Computed values

r²SCAN gives Mo at the Σ3 (112)[1-10] symmetric tilt grain boundary (coherent twin) in bcc W (substituting for W, 2.71 solute atoms per nm²) a shortest Mo-W distance of 2.71 Å, a Bader charge of the Mo solute of 0.13 e and an expansion normal to the boundary, relative to the clean one of -0.01 Å.